Task: estimate the LDA result for rhombohedral AlIn3O6 in R3 (remark: doubtful: it includes the strain energy of another functional's geometry).
Answer: enthalpy of formation -2.20 eV atom⁻¹

Q: What does r2SCAN give for hexagonal TaWMo2As4 in P-6m2 (remark: doubtful: it includes the strain energy of another functional's geometry)?
A: The enthalpy of formation is 0.38 eV atom⁻¹.

Task: estimate the LDA result for rhombohedral scandium(III) selenide in R-3m.
Answer: enthalpy of formation -1.73 eV atom⁻¹

Q: What does PBE+U give for triclinic K2Mn3Ge5O14 in P-1?
A: The enthalpy of formation is -2.11 eV atom⁻¹.

Q: What does PBE give for tetragonal In5P2As2Sb in I-4m2 (remark: doubtful: it includes the strain energy of another functional's geometry)?
A: The enthalpy of formation is -0.17 eV atom⁻¹.

Task: estimate the PW91 result for tetragonal HfSnSi2O8 in I-4m2 (remark: doubtful: it includes the strain energy of another functional's geometry).
Answer: enthalpy of formation -2.60 eV atom⁻¹

Task: estimate the PBE result for tetragonal TiPdZn2 in P4/mmm (remark: doubtful: it includes the strain energy of another functional's geometry).
Answer: enthalpy of formation -0.31 eV atom⁻¹

Task: estimate the rVV10 result for GeSnC2 in P-6m2.
Answer: enthalpy of formation 1.15 eV atom⁻¹

Task: estimate the MACE-MPA-0 (machine-learned potential) result for rhombohedral RbSn2N3O12 in R-3.
Answer: enthalpy of formation -0.64 eV atom⁻¹

Task: estimate the PET-OMAD-S (machine-learned potential) result for rhombohedral In3Ga4Sb2As5 in R3m.
Answer: enthalpy of formation -0.17 eV atom⁻¹

Q: What does MACE-MPA-0 (machine-learned potential) give for tetragonal CoCu5 in P4/mmm?
A: The enthalpy of formation is 0.06 eV atom⁻¹.

Task: estimate the PBEsol result for RbLi2Sb in Fm-3m.
Answer: enthalpy of formation -0.50 eV atom⁻¹

Task: estimate the PBEsol result for GeScSbS4 in I-4m2.
Answer: enthalpy of formation -0.79 eV atom⁻¹

Q: What does PET-OMat-S (machine-learned potential) give for SrAl3Ga in Cccm?
A: The enthalpy of formation is -0.28 eV atom⁻¹.

Q: What does PBEsol give for orthorhombic HfZr3Se8 in Pmmm?
A: The enthalpy of formation is -1.03 eV atom⁻¹.

Task: estimate the r2SCAN result for rhombohedral In5Ga2P4As3 in R3m (remark: doubtful: it includes the strain energy of another functional's geometry).
Answer: enthalpy of formation -0.36 eV atom⁻¹